Formula & Space group & System & Theory & Remark & Result \\
\hline
AgSn & I4/m & (100) surface, 15.9 Å film & r2SCAN+D3(BJ)-ATM & - & DOS near E_F (about ±0.2 eV) 0.409 states/eV per atom \\
Ti₂La₂SiO₉ & No. 12 & Bi-for-Ti substitution (site 1 of 2), 1 in every 4 substituted & rSCAN & doubtful & total spin moment m_s of the cell 0.500 μ_B; largest on-site spin moment 0.097 μ_B \\
Sr-Pt-Zn compound SrPtZn & No. 189 & (101̄0)-oriented surface, 18.8 Å thick film & DFT-PBEsol & - & vacuum work function 2.38 eV \\
Nb₂Mo₂AlC₃ (niobium molybdenum aluminum carbide) & No. 194 & - & r2SCAN+SOC & - & formation enthalpy -0.46 eV/atom \\
Mo₃TaCN₃ & No. 156 & neutral vacancy on the N sublattice (site 1 of 3), 32-atom cell, chemical potentials of the pure elements & DFT-PBEsol & - & defect formation energy 1.90 eV \\
BaScAs (barium scandium arsenide) & No. 129 & (1 0 1)-oriented surface, 4.0 Å thick film & DFT-HSE06 & - & vacuum work function 3.07 eV \\
MnFe2F8 & I-42m & (101) surface, 8.7 Å film & CHGNet 0.3.0 (machine-learned potential) & not the ground state & surface energy σ 0.42 J/m2 \\
MgPdCuO4 & Imma & neutral Mg-on-Pd antisite, 28-atom cell, from the pure elements & MACE-MPA-0 (machine-learned potential) & - & defect formation energy -4.33 eV \\
Ca2ScAg3 & P4/mmm & - & HLE17 & - & DOS near E_F (about ±0.4 eV) 0.900 states/eV per atom \\
Zr-Ta compound ZrTa₂ & No. 227 & neutral vacancy on the Zr sublattice, Ta-rich environment, 24 atoms per supercell & DFT-HSE06 & doubtful: it includes the strain energy of another functional's geometry & defect formation energy 3.79 eV \\
Co2ZrGe2 & Fmmm & - & HISS+SOC & - & DOS near E_F (about ±0.4 eV) 0.304 states/eV per atom \\
Hf-Zr-Pt-Pd compound HfZr₃Pt₄Pd₈ & No. 139 & - & DFT-r2SCAN & - & atomic volume 16.0 Å3/atom \\